DFT results

rhombohedral CaYSe$_{2}$ (R$\bar{3}$m, No. 166) was studied in r²SCAN+rVV10, where its shear modulus equals 43.9 GPa, its Young's modulus equals 109 GPa, its Poisson ratio equals 0.24, its density equals 4.88 g/cm³, its hydrostatic bulk modulus equals 69.1 GPa and its universal anisotropy index equals 1.1.
monoclinic RuSbS (P2$_{1}$/c, No. 14) was studied in r2SCAN, where its shear modulus equals 96.9 GPa, its Young's modulus equals 237 GPa, its Poisson ratio equals 0.22, its density equals 7.63 g/cm³, its hydrostatic bulk modulus equals 143 GPa and its universal anisotropy index equals 0.28. As measured, it has a density of 7.76 g/cm³ (arsenopyrite type, 298 K, X-ray density).
Within r2SCAN, hexagonal LaCo (P6$_{3}$/mmc, No. 194) is found to have a shear modulus of 23.1 GPa, a Young's modulus of 61.3 GPa, a Poisson ratio of 0.32, a density of 7.02 g/cm³, a hydrostatic bulk modulus of 57.9 GPa and a universal anisotropy index of 1.2.
Within r2SCAN, Co3Ru (I4/mmm) is found to have a shear modulus of 82.1 GPa, a Young's modulus of 218 GPa, a Poisson ratio of 0.33, a density of 9.71 g/cm³, a hydrostatic bulk modulus of 210 GPa and a universal anisotropy index of 2.7.
orthorhombic TlClO$_{4}$ (Pnma, No. 62) was studied in r2SCAN, where its shear modulus equals 6.2 GPa, its Young's modulus equals 16.9 GPa, its Poisson ratio equals 0.37, its density equals 5.04 g/cm³, its hydrostatic bulk modulus equals 20.8 GPa and its universal anisotropy index equals 1.5. In experiments on it, the density is 4.89 g/cm³ (288 to 298 K) and the bulk modulus is 18 GPa.
Within r2SCAN, SrCaPd4Sn2 (P-6m2) is found to have a shear modulus of 29.6 GPa, a Young's modulus of 74.3 GPa, a Poisson ratio of 0.26, a density of 7.36 g/cm³, a hydrostatic bulk modulus of 40.4 GPa and a universal anisotropy index of 1.3.
orthorhombic Y$_{3}$Sc$_{4}$Ir$_{4}$ (Immm, No. 71) was studied in r2SCAN, where its shear modulus equals 32.6 GPa, its Young's modulus equals 89.1 GPa, its Poisson ratio equals 0.36, its density equals 8.58 g/cm³, its hydrostatic bulk modulus equals 109 GPa and its universal anisotropy index equals 0.55.
cubic Y$_{4}$Sn$_{3}$ (I$\bar{4}$3d, No. 220) was studied in r2SCAN, where its shear modulus equals 38.6 GPa, its Young's modulus equals 96.3 GPa, its Poisson ratio equals 0.25, its density equals 5.88 g/cm³, its hydrostatic bulk modulus equals 63.7 GPa and its universal anisotropy index equals 0.31.